Computed values

- 3C-CSi (No. 216), phosphorus substituting for carbon, q = +1, n$_{def}$ = 1 × 10²⁰ cm⁻³, no scattering by free carriers: HSE06 (partly with r2SCAN force constants) + T-matrix and Boltzmann transport (remark: the same calculation in r2SCAN missed its lab check on dopants that give free carriers; the defect's scattering is probably a little low; may not be converged in the phonon mesh) lattice thermal conductivity at 300 K with a boundary scattering length of 20 nm 32.5 W/m·K, lattice thermal conductivity at 300 K with a boundary scattering length of 100 nm 78.8 W/m·K, lattice thermal conductivity at 300 K with a boundary scattering length of 1000 nm 164 W/m·K